Calculated properties

Calculations on HfZrRuSi2 in C2/m, no. 12 with r2SCAN meta-GGA yield a formation energy from the elements of -0.96 eV per atom. With LAK, we obtain for a neutral tin-site vacancy in La3CoAl3Sn2 in P31m, no. 157 (27-atom supercell) an electronic density of states near the Fermi level (within about 0.4 eV) of 0.512 states/eV per atom. With GGA-PBEsol, we obtain for an aluminum substitutional on tin in Ba3Rh4Sn4 in I-42m, no. 121 (1 out of 12) an electronic density of states near the Fermi level (within about 0.4 eV) of 0.579 states/eV per atom. With r2SCAN meta-GGA, we obtain for Co substituting for Mo in A15 Mo3Al in Pm-3n (8.33% Co) an electronic density of states near the Fermi level (within about 0.4 eV) of 0.567 states/eV per atom.